| compound | space group | method | result |
|---|---|---|---|
| LaBiO2Te | P21/m, No. 11 | PBEsol | median energy of the optical transitions 4.007 eV |
| SnPtS4 | P2/c | PBEsol | energy relative to the Imma order -11.98 meV/atom; hole mass (harmonic mean over directions) 0.774 m_e |